formula, system, method, result
transition state for the gas-phase protolysis reaction Ti(OH)3Br + H2O → Ti(OH)4 + HBr, singlet path, ωB97X-D3(BJ), Ti-Br distance (breaking bond) 3.42 Å; Ti-Br Mayer bond order (breaking bond) 0.15; H-O distance (breaking bond) 1.32 Å; H-O Mayer bond order (breaking bond) 0.30; Ti-O distance (forming bond) 1.92 Å; Ti-O Mayer bond order (forming bond) 0.71
exit-channel complex of the gas-phase Ti(CH3)2Br2 + Al(CH3)3 → Ti(CH3)3Br + Al(CH3)2Br ligand exchange, singlet, ωB97X-D3(BJ), Ti-Br distance (bond that the reaction breaks) 2.68 Å; Ti-Br Mayer bond order (bond that the reaction breaks) 0.50; Al-C distance (bond that the reaction breaks) 4.36 Å; Al-C Mayer bond order (bond that the reaction breaks) 0.00; Ti-C distance (bond that the reaction forms) 2.04 Å; Ti-C Mayer bond order (bond that the reaction forms) 1.19